First-principles data

Crystal	Symmetry	Case	Theory	Remark	Result
Co3Ni (100) surface	I4/mmm	5.2 Å film	PBEsol	-	mean NN distance 2.409 Å; distance between the top and bottom atomic planes of the slab 3.401 Å; shortest interatomic distance 2.397 Å
Cd3SSeTe	Cc	-	r2SCAN+D4	-	theoretical lowest direct band-gap energy E_dir 1.173 eV
SrSeO3	Pnma	Sb substituting for Se, 25% Sb	WC	doubtful	theoretical largest spacing between adjacent energy levels near the Fermi level 1.697 eV
Na2US3 (010) surface	C2/m	5.9 Å film	HSE06	-	ionization energy 5.2 eV
ZnMnAsO	P4mm	-	r2SCAN	doubtful	density of states within about 0.4 eV of the Fermi energy 0.326 states/eV per atom
BaSrW2O8	I-4	-	HSE06	-	theoretical band gap E_g 5.6 eV
Mn4AlGe	Pmc21	gallium-for-aluminum substitution, 1 in 4	HSE06	-	density of states within about 0.4 eV of the Fermi energy 0.346 states/eV per atom; spin polarization near E_F -24.68 %; total spin magnetic moment of the cell 63.88 μB; maximum spin magnetic moment on a single atom 4.192 μB
Mo2Si3C5 (010) surface	Imm2	7.6 Å film	HSE12s	-	theoretical band gap E_g 0.0 eV